Calculated properties

- trigonal Gd2O2Se (space group P-3m1, #164): Meep, on r2SCAN with the gap of HSE06 wire-grid extinction ratio at 365 nm 0.3 dB, wire-grid transmittance at 365 nm 96 %
- tetragonal MgAg2SiS4 (space group I-42m, #121): AMSET without the carriers' screening of phonons (r2SCAN's bands fitted to HSE06's, with spin-orbit coupling) mobility of electrons at 900 K by AMSET 35 cm²/(V s), peak power factor with electrons at 900 K by AMSET 4.7 μW/(cm K²), Seebeck coefficient with 10¹⁹ electrons per cm³ at 900 K by AMSET -268 μV/K, peak figure of merit with electrons at 900 K for an assumed lattice 0.33, mobility of electrons at 900 K by AMSET along the second-best axis 35 cm²/(V s), rate at which polar phonons scatter electrons in the pure crystal at 900 K 157.8 per ps
- orthorhombic AuCa2N (space group Cmcm, #63): G0W0 from r2SCAN lifetime of electrons at 2 eV by G0W0 6.0 fs, inelastic mean free path of electrons at 2 eV by G0W0 2.0 nm, inelastic mean free path of electrons at 5 eV by G0W0 0.8 nm, lifetime of holes at 2 eV by G0W0 2.3 fs, inelastic mean free path of holes at 2 eV by G0W0 0.58 nm
- orthorhombic BeSiN2 (space group Pna21): DD-r2SCANH calculated band gap 7.5 eV
- Cu3ScS3 (space group R-3): HSE06 calculated least direct gap 2.33 eV, density 4.75 g/cm³, energy above competing phases 8 meV/atom; vs experimental value: Cu3ScS3 (trigonal, P-3): band gap = 1.86 eV (thermal gap from conductivity)
- orthorhombic BaFe2P2O7F2 (space group Pmmn, #59): r2SCAN+U calculated band gap 3.5 eV
- Sc5Se2 (space group C2/c): r2SCAN phonon-limited resistivity at 300 K along the best direction 195.63 μΩ cm
- LaMg2Ni9 (space group R-3m): r2SCAN, quasi-harmonic to first order mean linear thermal expansion at 300 K by r2SCAN 11.78 10⁻⁶/K, mean linear thermal expansion from 300 to 1000 K by r2SCAN 12.6 10⁻⁶/K, mean Grüneisen parameter at 300 K by r2SCAN 1.62, thermal pressure coefficient at 300 K by r2SCAN 4.76 MPa/K
- cubic Al3Nb (space group Pm-3m, #221): r2SCAN shear modulus 78 GPa, Young's modulus 195 GPa
- Zr3Cu4Si2 (space group P-62m): r2SCAN width of the hyperbolic range of photon energy 0.00 eV, chroma C* 1, lightness L* 78, redness a* -1, yellowness b* 0.0, least plasma energy over polarisations 2.01 eV
- cubic NiCo3Si8 (space group Pm-3m, #221): r2SCAN ratio of the second-greatest to the greatest of the three principal plasma energies 1, share of sunlight that a flat surface absorbs 45 %, transmittance of daylight through a film 10 nm thick 51.9 %, plasmonic quality −ε1/ε2 at 555 nm 0.00, reflectance at 555 nm 29 %, contrast of the reflectance between polarisations at 555 nm 0 points
- monoclinic Ti2PdSe4 (space group C2/m, #12): r2SCAN+rVV10 volume 20 Å³ per atom